TaSbS5 (I4mm) | PBE | formation enthalpy -0.19 eV per atom
Mg2VGaO5 (Cc) | PBE+U | formation enthalpy -2.65 eV per atom
GeSi5N8 (I-4) | LDA (remark: doubtful: it includes the strain energy of another functional's geometry) | formation enthalpy -1.35 eV per atom
Sc2Ga2AlN5 (I4mm) | PBEsol (remark: doubtful: it includes the strain energy of another functional's geometry) | formation enthalpy -1.33 eV per atom
LiCuB2C2 (P-3m1) | SevenNet-l3i5 (machine-learned potential) | formation enthalpy -0.06 eV per atom
Ga3AlP3Sb (P3m1) | PBEsol | formation enthalpy -0.26 eV per atom
Sc3In2N5 (Immm) | LDA | formation enthalpy -1.36 eV per atom
MgGeO2 (P4mm) | LDA (remark: doubtful: it includes the strain energy of another functional's geometry) | formation enthalpy -1.76 eV per atom
GeSi2O6 (C222) | PBE (remark: doubtful: it includes the strain energy of another functional's geometry) | formation enthalpy -2.38 eV per atom
HgMg7S6Se2 (Cm) | SevenNet-l3i5+D3(BJ) (machine-learned potential) | formation enthalpy -1.27 eV per atom
Fe6HgSi4 (R-3m) | PBE | formation enthalpy -0.07 eV per atom
Sr4IrNiO8 (Cmmm) | PBE+U | formation enthalpy -2.39 eV per atom
Mg3SSe2 (I-4m2) | optB88-vdW | formation enthalpy -1.49 eV per atom
Al4PAs3 (P-43m) | PET-OMat-S (machine-learned potential) | formation enthalpy -0.51 eV per atom
Ba2ZnB6O12 (R-3) | PBE | formation enthalpy -2.51 eV per atom
SbAlPAs (P3m1) | PBE | formation enthalpy -0.12 eV per atom
lithium nitrate (LiNO3) (R3m) | r²SCAN | formation enthalpy -0.93 eV per atom [measured: LiNO3 (trigonal, R-3c): formation enthalpy = -482.3 kJ/mol (298 K)]
Co3NiSi8 (R-3m) | PBE | formation enthalpy -0.43 eV per atom
ordered Sn0.25Si0.75O2 (C2) | PBEsol | formation enthalpy -2.41 eV per atom
TiMoCo4 (F-43m) | PET-OMat-S (machine-learned potential) | formation enthalpy -0.12 eV per atom
Cu2Sb2Te5 (P-3m1) | PBE+D3(BJ) | formation enthalpy -0.02 eV per atom
CSiO4 (R-3m) | MACE-MPA-0 (machine-learned potential) | formation enthalpy -1.79 eV per atom
InAl2PAs2 (Cm) | PBE+D3 | formation enthalpy -0.45 eV per atom
CrTiNbN3 (P-3m1) | LDA (remark: doubtful: it includes the strain energy of another functional's geometry) | formation enthalpy -1.41 eV per atom
TiTaC2 (P4/mmm) | r²SCAN | formation enthalpy -0.96 eV per atom
Cd3Se2Te (Immm) | PET-OMAD-S (machine-learned potential) | formation enthalpy -0.39 eV per atom
thallium lead iodide (TlPbI3) (Pm-3m) | rSCAN | formation enthalpy -0.76 eV per atom
Na12Au2CuAgO8 (Amm2) | MACE-MPA-0 (machine-learned potential) | formation enthalpy -1.18 eV per atom
RbSb2 (Fd-3m) | PBEsol+D3(BJ) (remark: doubtful: it includes the strain energy of another functional's geometry) | formation enthalpy -0.28 eV per atom
Cd2Hg5Se7 (R3m) | WC | formation enthalpy -0.35 eV per atom
LiRuIn2 (Fm-3m) | LDA | formation enthalpy -0.20 eV per atom
Hf2ZrTiSi4 (Pmm2) | PET-MAD-S 1.6 (machine-learned potential) | formation enthalpy -0.50 eV per atom